Simulation summary

CaIn3Bi4 (C2/m) by r²SCAN+rVV10 (remark: metallic, and in good metals electrons carry most of the heat) → K/G 4.05, speed of sound (longitudinal) 2.65 km/s, shear wave velocity 1.14 km/s, Debye sound velocity v$_{D}$ 1.29 km/s, T$_{D}$ 125 K, lower limit of lattice thermal conductivity 0.29 W/(m·K)
Sr$_{3}$Ti$_{2}$NbO$_{9}$ (No. 164) by r²SCAN+U (remark: metallic, and in good metals electrons carry most of the heat) → K/G 1.68, speed of sound (longitudinal) 7.92 km/s, shear wave velocity 4.56 km/s, Debye sound velocity v$_{D}$ 5.07 km/s, T$_{D}$ 652 K, lower limit of lattice thermal conductivity 1.8 W/(m·K)
Ta2Pt9Ag (P4/mmm) by DFT-r2SCAN (remark: metallic, and in good metals electrons carry most of the heat) → K/G 2.69, speed of sound (longitudinal) 4.36 km/s, shear wave velocity 2.18 km/s, Debye sound velocity v$_{D}$ 2.44 km/s, T$_{D}$ 291 K, lower limit of lattice thermal conductivity 0.78 W/(m·K)
ScZr$_{2}$Ni$_{4}$Si$_{4}$ (No. 71) by DFT-r2SCAN (remark: metallic, and in good metals electrons carry most of the heat) → K/G 1.55, speed of sound (longitudinal) 7.16 km/s, shear wave velocity 4.21 km/s, Debye sound velocity v$_{D}$ 4.67 km/s, T$_{D}$ 574 K, lower limit of lattice thermal conductivity 1.5 W/(m·K)